First-principles data

PBE+U gives Fe$_{2}$Mg$_{2}$O$_{7}$Si (No. 113) a unit-cell parameter a of 7.823 Å and a c-axis length of 5.042 Å. GGA-PBEsol predicts that BeCdClN (No. 156) (at a pressure of 10 GPa) has a unit-cell parameter a of 3.439 Å, a c-axis length of 5.816 Å, a mass density of 4.764 g/cm^3, a mean nearest-neighbour distance of 1.826 Å, a minimum first-shell distance around Cd of 2.104 Å and a longest Cd bond length in the first coordination shell of 2.104 Å. GGA-PBEsol gives GaIn$_{3}$Se$_{4}$ (No. 97) (+2.4% equibiaxial strain in (110)) a cell volume per atom of 26.2 Å³/atom. HSE gives BaO$_{6}$Pb$_{2}$Sr (No. 65) a calculated E$_{gap}$ of 0.48 eV. In the lab, unstrained Cu2O (Pn-3m) shows a hole mass of 0.61 m_e. GGA-PBEsol predicts that cuprite Cu$_{2}$O (+2.4% equibiaxial strain in (001)) has a m$_{h}$* (harmonic average over directions) of 0.445 m₀, an energy difference ΔE with respect to the unstrained lattice of 1.666 meV/atom and an avg. in-plane stress (+ = tension) of 0.979 GPa. rSCAN gives In3Al2As4Sb (R3m) (remark: doubtful: it includes the strain energy of another functional's geometry) an enthalpy of formation of -0.38 eV atom⁻¹. WC predicts that FeMn$_{2}$Ni (No. 123) (+0.5% equibiaxial strain in (100)) (remark: doubtful) has a DOS within ~0.2 eV of E$_{F}$ of 1.398 states/eV per atom and an average v$_{F}$ of 2.616 10⁵ m/s. PET-MAD-S 1.6+D3(BJ) (machine-learned potential) gives InGa3Te4 (P3m1) a bulk modulus of 29 GPa.